transition-state theory on optB88-vdW//r2SCAN+rVV10 run on amorphous SiO2 surface with an OH density of 4.1 nm⁻², reaction O-[C3H9Si]* + WF6 → O-WF5* + [C3H9Si]F at a full inhibitor layer of (dimethylamino)trimethylsilane (bound by SiMe3(NMe2) + H* → SiC3H9* + C2H7N; 2.8 per nm²), 1.45 nm² surface unit cell, gas-phase pressure of 10 Pa (remark: not checked against measurements; one patch of a glass that a learned potential made; the slab has a lower form; with estimated vibrations) finished: Arrhenius activation energy for reaction from the adsorbed state (400 °C) = 1.55 eV, base-10 logarithm of the unimolecular rate constant from the adsorbed state in s⁻¹ at 400 °C = -1.0, lg(k_rev/s⁻¹), T = 400 °C = 1.3, log10 of the reaction probability at 400 °C = -14.3